Computed values

We ran SevenNet-l3i5 (machine-learned potential) on Bi4Se3O4 [Amm2] and found that its atomic volume is 20.1 Å³ per atom. When a neutral Ga-on-Sc antisite defect (Ga_Sc) in YScGa [P4/nmm, #129] (24-site supercell) is calculated with LDA, the electronic density of states near the Fermi level (within about 0.4 eV) is 1.239 states/eV per atom.